orthorhombic NiAg$_{2}$F$_{4}$ (space group No. 55) was studied in r2SCAN+U, where its electron DOS mass m$_{de}$ equals 0.53 m0, its conduction band effective density of states N$_{c}$ at 300 K equals 9.7e+18 per cm³, its splitting between the lowest CB and the next like-spin CB equals 1.33 eV, its hole eff. mass equals 4.2 m0, its hole density-of-states effective mass equals 4.5 m0 and its effective DOS N$_{v}$ (T = 300 K) equals 2.4e+20 per cm³.